* Br5 Cl1 Ti3 (Cm, monoclinic): r2SCAN+D3(BJ) (remark: doubtful) mean electron effective mass 1.35 m_e
* Cl2 Hf1 S2 (C2/m, monoclinic): rev-vdW-DF2 mean electron effective mass 1.02 m_e
* C4 N1 Na4 P3 (Fmm2, orthorhombic): r²SCAN (remark: doubtful) mean electron effective mass 1.07 m_e
* Bi1 La1 Ni1 (F-43m, cubic): r²SCAN mean electron effective mass 0.54 m_e
* In3Al2NP4 (Cm): r²SCAN mean electron effective mass 0.13 m_e
* F1 O7 Sb1 Ta2 (Cmmm, orthorhombic): HSE mean electron effective mass 0.33 m_e
* TlHF2 (I4/mcm): r²SCAN mean electron effective mass 0.47 m_e
* Li2HfBr6 (P-31m): LDA (remark: doubtful) mean electron effective mass 2.27 m_e
* At2 Pb1 (R-3m, rhombohedral), 2D sheet, 1-layer-thick film: rev-vdW-DF2 mean electron effective mass 0.19 m_e
* CoRh3As4S4 (R3): r²SCAN mean electron effective mass 0.55 m_e
* Ba3 N3 Ta1 (Cmcm, orthorhombic): r²SCAN mean electron effective mass 0.43 m_e
* Ga1 In1 N5 Sc3 (Imm2, orthorhombic): MS0 mean electron effective mass 0.36 m_e
* Nb1 Rb6 Se6 Ta1 Te2 (Cm, monoclinic): GGA-PBEsol mean electron effective mass 1.05 m_e
* Br1 Cs2 F2 I3 (I4mm, tetragonal): r2SCAN+rVV10 mean electron effective mass 0.41 m_e
* Cs2 Li2 S1 Se1 (P-1, triclinic): r²SCAN mean electron effective mass 0.37 m_e
* cesium dibromoiodate(I) (R-3m, rhombohedral): HSE mean electron effective mass 0.78 m_e
* S1 Sb1 Sc1 Se2 (Pm, monoclinic): rVV10 mean electron effective mass 0.73 m_e
* Bi2 Cs1 Li1 Na4 (P3m1, trigonal): TASK mean electron effective mass 0.18 m_e
* Hf2 S10 Sn1 Ti2 (C2/m, monoclinic), 2D sheet, 1-layer-thick film: rVV10 mean electron effective mass 0.52 m_e
* BaBi2B2O7 (R32): GGA-PBEsol mean electron effective mass 0.58 m_e
* Ca1 O3 Pt1 (P6_322, hexagonal): LDA (remark: doubtful) mean electron effective mass 1.75 m_e
* Ge2 Se6 Sn1 (C2/c, monoclinic): r²SCAN mean electron effective mass 0.31 m_e
* Hf3TiS4Se4 (Pm): r2SCAN+rVV10 (remark: doubtful) mean electron effective mass 0.62 m_e
* Ga6 S2 Se1 Te3 (Cm, monoclinic): rVV10 mean electron effective mass 0.26 m_e